| Crystal | Case | Method | Result |
|---|---|---|---|
| CH$_2$C(CH$_2$)NCHCH* on NiSi(010) (Ni/Si termination, cell with b < a < c) | - | rev-vdW-DF2 | shortest C–Si bond length between adsorbate and surface 1.86 Å; shortest C–Ni bond length between adsorbate and surface 2.21 Å; shortest N–Si bond length between adsorbate and surface 1.80 Å; max. C-C bond length (adsorbate) 1.48 Å; longest intra-adsorbate C-N bond length 1.44 Å |
| ZnEt2 adsorbed on bare CoSi2(111), ending in a Si-Co-Si trilayer | coverage 0.91 per nm², reacted: split into ZnC2H5 (on Co and Si) and C2H5 (on Si), 1 Zn-C bond opened | rev-vdW-DF2 | shortest bond from adsorbate C to surface Si 1.92 Å |